Cs2Rb2Au7Sn2 in R3m by PBE+D3(BJ) → theoretical band gap 0.0 eV
As5O12Sb3 in P1 by PBE+D3 (remark: doubtful: it includes the strain energy of another functional's geometry) → energy of mixing from As2O3 and Sb2O3 in the P21/c structure 4.490 meV/atom
NiPt in P-6m2, (11-20) surface, slab thickness = 5.4 Å by DFT-r2SCAN → magnetic moment 0.6 μB per atom
Al2SSe in P-3m1 by DFT-r2SCAN (remark: doubtful: it includes the strain energy of another functional's geometry) → formation energy -0.9 eV per atom
O4RuTi in Cmmm, (010) surface, slab thickness = 6.7 Å by DFT-PBE → magnetic moment 0.3 μB per atom
Nb2Se3 in P21/m, (010) surface, slab thickness = 3.4 Å by DFT (LDA) (remark: doubtful: it includes the strain energy of another functional's geometry) → surface energy 1.0 J/m²
SrSnP in P4/nmm, (100) surface, 8.6 Å film by MACE-MPA-0 (machine-learned potential) → surface energy 0.6 J/m²
LiO4Ti2 in I41/amd, neutral point defect V_O, 28-atom cell, chemical potentials of the pure elements by DFT (LDA) (remark: doubtful: it includes the strain energy of another functional's geometry) → formation energy 6.8 eV
HfSnSiGeO8 in Cm by DFT-PBEsol (remark: doubtful: it includes the strain energy of another functional's geometry) → energy of mixing from HfSnGe2O8 and HfSnSi2O8 in the Cm structure 4.478 meV/atom
GeSiCSn in Pm by DFT-PBEsol → density of states within about 0.4 eV of the Fermi level 0.095 states/eV per atom
Al4C in R-3m by DFT-PBEsol (remark: doubtful: it includes the strain energy of another functional's geometry) → formation energy 0.4 eV per atom
GaP in R-3m, (0001) surface, 19.3 Å film by DFT-PBE → work function 4.6 eV; vs lab value: GaP (F-43m): work function = 4.8 eV
AlRu in R-3m by revPBE → density of states within about 0.4 eV of the Fermi level 0.757 states/eV per atom
GePd2Si in Pmc21 by WC → density of states within about 0.4 eV of the Fermi level 0.271 states/eV per atom, energy of mixing from PdGe and PdSi in the Pnma structure 14.39 meV/atom
HfO4Ta in R-3m, (11-20) surface, slab thickness = 3.5 Å by DFT-PBE → mean distance to the nearest neighbour 1.978 Å, distance between the film's outermost nuclei 2.070 Å, shortest distance between two atoms 1.974 Å
BeSe2Zn in I-42d, (110) surface, slab thickness = 5.8 Å by PBEsol+D3(BJ) (remark: doubtful: it includes the strain energy of another functional's geometry) → surface energy 0.9 J/m²
AlGaN2 in Cm, neutral point defect V_Ga (site 2 of 3), 24-atom simulation cell by DFT-PBE → largest spin moment on one atom 0.265 μB
AlN2Y in R3m, (11-20) surface, slab thickness = 3.4 Å by DFT-PBE → mean distance to the nearest neighbour 1.900 Å, distance between the film's outermost nuclei 1.947 Å, shortest distance between two atoms 1.819 Å
CsRb3Cl4 in Pm-3m by CHGNet 0.3.0 (machine-learned potential) → energy of mixing from CsCl and RbCl in the Fm-3m structure 5.753 meV/atom
InGaS2, sheet by DFT (LDA) (remark: doubtful) → electron affinity 4.3 eV
AlAsPTl in P3m1, (11-20) surface, slab thickness = 8.2 Å by PBE0@PBE → ionization energy 6.0 eV
CaCdSi2O6 in C2/c by mBJ → hole mass (harmonic mean over directions) 2.886 m_e
O4TiV in Pmn21 by HSE06+D3(BJ)-ATM → magnetic moment 0.2 μB per atom
HfN9Nb8 in I41md, long dopant–dopant distance by DFT-PBEsol → interaction energy of the pair (negative for attraction) 0.038 eV